Calculated properties

formula & symmetry & system & theory & remark & result \\
\hline
amorphous In2O3 & - & reaction In-O + H2 → In-H + H-O of one molecule with one In-O bond, at one 2.13 Å bond picked for a low transition state, with the attacked In bonded to 5 O, and the leaving O to 4 In at angles of 102°, 112° and 141° to the bond & r2SCAN+rVV10 & this method missed its lab check on reaction energies; a learned potential made the glass; other bonds change too; the search is unsure in glasses with a metal; reducing the cations instead may be far more favourable; includes a lasting rearrangement of the glass & ΔG$_r$ (T = 25 °C, p$_i$ = 1 bar for every gas) 0.87 eV; ΔG$_r$ (T = 400 °C, p$_i$ = 1 bar for every gas) 1.37 eV; ΔG$_r$ (T = 900 °C, p$_i$ = 1 bar for every gas) 2.04 eV \\
bare amorphous Al2O3 & - & C atom (in C2H3O2; bonded to 3 H and C) of reacted acetic acid (split into C2H3O2 (on Al) and H (on O)), coverage 0.90 per nm² & r2SCAN+rVV10 & one small patch, and a learned potential made the glass; other products may be lower & internuclear distance of the carbon-hydrogen bond 1.09 angstrom; C–C bond length 1.50 angstrom; height along the surface normal, measured from the adsorbate-free slab's topmost heavy atom 3.8 angstrom \\
dipalladium silicide & P-62m, No. 189 & He at a vacancy trap on the Pd sublattice, the lowest of the inequivalent Pd sites, He next to 5 Si and 12 Pd & DFT (r2SCAN) & - & smallest ħω of the three localized He modes in a rigid host lattice 47 meV; He LVM energy (middle of 3 modes, fixed host) 55 meV; highest vibrational mode energy ħω of He (host atoms fixed) 56 meV \\
HfO2 & Pca21 & Al on Hf's site next to Si on Hf's site, in its lowest form at each charge & DD-r2SCAN & not checked against measurements & V$_{rel}$ (q = -3, E$_F$ = VBM) 9.1 Å³; trace of the relaxation volume tensor for q = -3, E$_F$ at the CBM 3.7 Å³; rate of change of the formation energy with equibiaxial tensile strain in (001), charge -3, Fermi level at the top of the valence band -289 meV/%; dE^f/dε under [100] uniaxial tension, charge state -3, E$_F$ = E$_V$ -15 meV/% \\
reaction CoCl2* + Al* → AlCl* + CoCl* on Al/Co-terminated CoAl(110) precovered with 14.3 Al per nm² & - & 0.91 nm² cell & rev-vdW-DF2 & the barrier may be too low, as DFT didn't follow the whole path; DFT didn't follow the whole path & d$_{TS}$(Co-Cl), breaking bond 3.06 angstrom; forming Cl-Al bond distance at the TS 2.17 angstrom; magnitude of the imaginary vibrational wavenumber at the saddle point, slab kept rigid 54 cm^-1; net QTAIM charge on the adsorbate in the transition state -2.32 e; zero-point energy correction to the forward activation energy -0.01 eV \\
GaMe3 adsorbed on GaN(10-10), with one F on each top Ga and one H on each top N & - & coverage 1.01 per nm², intact & rev-vdW-DF2//r2SCAN+rVV10 & not checked against measurements; at best metastable, as a reacted form is lower in r2SCAN+rVV10 & adsorption energy, negative when adsorption is favourable -0.64 eV \\
diffusion of the pair of substitutional Al and a vacancy on Si sites along the Σ5 (310)[001] symmetric tilt grain boundary in fluorite CoSi2 & - & - & RPBE & not checked against measurements; a lower path may exist & migration barrier along [001] 1.97 eV; migration barrier along [1-30] 2.10 eV; excess migration barrier over bulk for the easiest direction 0.22 eV; migration barrier in the easiest direction minus the bulk's, plus the segregation energy -1.42 eV \\
β-gallia & C2/m, No. 12 & germanium–calcium complex (Ge$_{\mathrm{Ga}}$–Ca$_{\mathrm{Ga}}$), charge +1, spin 1/2, on the Ga site with 4 O at a mean 1.84 Å and the Ga site with 6 O at a mean 2.00 Å, about C1 symmetry & hybrid DFT (HSE06) & - & summed spin population Σρ(Ca) 0.00 electrons; summed spin population Σρ(Ga) -0.01 electrons; summed spin population Σρ(Ge) 0.00 electrons; summed spin population Σρ(O) 1.02 electrons \\
adsorbed SiH$_3$SiH$_2$ on Rh(211) bearing 1.7 preadsorbed 1,1,1,5,5,5-hexafluoroacetylacetonate (hfac) groups per nm² & - & 1.78 nm² cell, hfac: hexafluoroacetylacetonate & optB88-vdW//rev-vdW-DF2 & the same calculation in rev-vdW-DF2 missed its lab check on clean surfaces; the layer rearranges into a higher form than its reference, and a lower one may exist; an adsorbate has partly split; an adsorbed state may be short-lived; the layer has a lower arrangement that the search missed; the search may have missed a lower arrangement of the layer & formation energy (reference species: SiH$_4$(g), H$_2$(g)) -2.54 eV \\
amorphous indium-zinc oxide (1:1 In:Zn) & - & In atom (bonded to 6 O; 3.67 Å from the defect) at an O vacancy holding two H (charge 0; as two H on metals; the missing O was bonded to 3 In and 1 Zn; nearest metals Zn at 1.9 Å, In at 2.1 Å, In at 2.2 Å, In at 2.8 Å and In at 3.0 Å) & DFT (r2SCAN) & not checked against measurements; a learned potential made the glass; with the core hole its sign may differ & In 1s binding energy shift without final-state effects, relative to the In average in the defect-free film -0.36 eV; initial-state contribution to the In 1s binding energy shift, referenced to the same atom with no defect present 0.02 eV \\
product complex of the gas-phase protolysis Rh(C2H4)2Cp + PH3 → Rh(C2H4)2(PH2) + CpH & - & singlet & ωB97X-D3(BJ) & - & distance between the H and C atoms that become bonded in the reaction 1.10 angstrom; Mayer bond order for the hydrogen–carbon bond established in the course of the reaction 0.94 \\
gas-phase protonolysis TS for BCl$_3$ + (CH$_3$)$_3$CNH$_2$ → BCl$_2$NHC(CH$_3$)$_3$ + HCl & - & singlet path & ωB97X-D3(BJ) & - & B···Cl separation in the bond undergoing cleavage 2.75 angstrom; Mayer bond order of the breaking B–Cl bond 0.29; H···N separation in the bond undergoing cleavage 1.17 angstrom; Mayer bond order of the breaking H–N bond 0.54; r(B–N) for the bond being formed 1.51 angstrom; Mayer bond order (MBO) of the B–N bond being formed 1.03 \\
wurtzite aluminium nitride & - & sulfur–gallium complex (S$_{\mathrm{N}}$–Ga$_{\mathrm{Al}}$), charge 0, spin 1/2, about Cs symmetry, nucleus: Al with 4 N at 1.86 to 1.91 Å, 3.31 Å from the atom with the most spin & r2SCAN on HSE06 geometries & the isotropic part lacks core polarization & ²⁷Al isotropic hyperfine coupling constant 38.3 MHz; ²⁷Al anisotropic hyperfine constant b (A∥ = a + 2b) 1.67 MHz \\
zinc-blende indium(III) phosphide & F-43m, No. 216 & barium substitutional on indium, charge -1 & DFT (r2SCAN) & rough, as an atom is too loosely held to be harmonic; its structure depends on the supercell's size & Ba–P bond-stretching force constant (4 nearest P neighbours) 4.8 eV/Å² \\
SiCO glass without hydrogen (carbon content 9 at.%, represented by Si$_{42}$C$_{10}$O$_{64}$) & - & reaction Si-O + HBr → Si-Br + H-O of one molecule with one Si-O bond, at one 1.66 Å bond picked as typical, with the attacked Si bonded to 3 O and 1 C, and the leaving O to 2 Si at an angle of 129° to the bond & rev-vdW-DF2 on r2SCAN+rVV10 geometries & barely checked against measurements; the glass is a bond-switching model; probably about 0.2 eV too low, to judge by coupled cluster on molecules; the attacked bond doesn't fully break & saddle-point energy (isolated molecule + pristine glass taken as zero) 1.72 eV; activation energy E$_a$ from the lowest-energy pre-reaction state at the bond 2.08 eV \\
the aqueous cleavage of the Zn-O bond of Zn(OH)(H2O)2-OIn(OH)2(H2O) (a cluster model of an oxide of In, Ga, Zn or Sn, such as IGZO or ITO) by oxalic acid & - & 3 further explicit waters, etchant at 1 mol/L, a path on which the metal first binds the new group & PBE0-D3(BJ)/SMD//B3LYP-D4 & this method missed its lab check; the metal has fewer neighbors than in many solids, so may react far more easily than its film; the metal may hold too few waters; ωB97M-V's barriers on metals are below measured ones; forms with a further bridge, which can be much lower, were left out & largest free energy barrier at 25 °C measured from the reactants or any preceding minimum 33.4 kJ mol⁻¹; log10 of the Eyring rate constant per bond (s⁻¹) at 25 °C and 1 M etchant 6.9 \\
F on O's site in amorphous Ga-Zn oxide (Ga:Zn = 5:1) & - & at an O site originally bonded to Ga at 1.81 Å, Ga at 1.92 Å, Zn at 2.02 Å & hybrid DFT (HSE06) & a learned potential made the glass; not checked against measurements; one site in one model & energy of reaction of ½F$_2$ with the oxygen vacancy of charge 0 to give a filled site of charge +1 (Fermi level at the bottom of the conduction band, negative if energetically favourable) -3.72 eV; energy of reaction of ½F$_2$ with the oxygen vacancy of charge +2 to give a filled site of charge +1 (Fermi level at the bottom of the conduction band, negative if energetically favourable) -5.09 eV \\
monoclinic HfO2(001) on amorphous SiO2 & - & O vacancy (charge +2; 4.9 Å into the amorphous SiO2 from the interface; nearest its centre are O at 2.1 Å, Si at 2.2 Å and Si at 2.3 Å) in a stack & PBEsol on HSE06 geometries & atoms' shifts narrowly missed their lab check; one small model of the interface & O 1s ΔBE due to the defect (initial state, single atom, r = 3.0 Å from the defect centre) 2.76 eV; O 1s ΔBE due to the defect (initial state, single atom, r = 3.1 Å from the defect centre) 1.07 eV; O 1s ΔBE due to the defect (initial state, single atom, r = 3.3 Å from the defect centre) 2.59 eV; O 1s ΔBE due to the defect (initial state, single atom, r = 3.4 Å from the defect centre) 0.86 eV; Si 2p ΔBE due to the defect (initial state, single atom, r = 3.5 Å from the defect centre) 1.23 eV; Si 2p ΔBE due to the defect (initial state, single atom, r = 3.6 Å from the defect centre) 1.40 eV \\
Ir(PF$_3$) on IrSi(011) (axes b < a < c), Si termination, precovered with 10.2 P per nm² & - & 1.57 nm² cell & rev-vdW-DF2 & - & q$_{ads}$ (Bader) -0.42 e; ΔWF on adsorption 0.27 eV; ω$_{max}$ of the adsorbate (harmonic) 826 cm^-1 \\
first transition state for acid hydrolysis with H$_3$O⁺ of the SiO$_2$ cluster model Si(OH)$_3$-OSiH$_3$ at its Si-O bond, in water & - & 4 further explicit waters, etchant at 1 mol/L, associative path; at this point: Si-O forms & ωB97M-V/SMD//B3LYP-D4 & - & Si(central)–O(leaving) Wiberg index 0.66; central Si atomic charge (IAO) 1.91 e; leaving O atom charge (IAO) -1.03 e; Wiberg bond order of the Si–O bond being formed 0.20 \\
trinickel silicide & Pm-3m, No. 221 & lithium diffusion via vacancies, on Ni's site, paired with a vacancy of Ni & DFT (r2SCAN) & - & QTAIM charge of Li in the ground-state configuration 0.82 e; local magnetic moment on Li in the most stable configuration 0 μ_B; ground-state relaxation volume -2.3 Å³; minimum Li-Ni distance in the ground state 2.38 angstrom; minimum Li-Si distance in the ground state 2.50 angstrom \\
substitutional F on the O site in amorphous In-Ga-O (In:Ga = 1:5) & - & at an O site originally bonded to Ga at 1.85 Å, Ga at 1.86 Å, In at 2.18 Å & hybrid DFT (HSE06) & a learned potential made the glass; not checked against measurements; one site in one model & Fermi level, counted upwards from the conduction band minimum, at which the ion takes two electrons and parts into a neutral O vacancy and a distant ion (charge +1) 0.25 eV \\
carbon & Fd-3m, No. 227 & Cu interstitial at the (111) ISF, charge +1 & HSE06 on r2SCAN geometries (VASP) & not checked against measurements & segregation energy at the lowest-energy site in the fault (negative = bound) -1.340 eV \\
non-crystalline In–Ga–Zn oxide with [In]:[Ga]:[Zn] = 1:3:6 & - & O atom (bonded to 2 In and 2 Zn; 2.52 Å from the defect) at an O vacancy holding two H (charge 0; as two H on metals; the missing O was bonded to 1 Ga and 3 Zn; nearest metals Ga at 1.6 Å, Zn at 2.1 Å, Zn at 2.2 Å, Zn at 2.7 Å and Zn at 3.4 Å) & HSE06 on r2SCAN geometries & such values missed their lab check; a learned potential made the glass & ¹⁷O quadrupolar coupling constant C_Q -1.88 MHz \\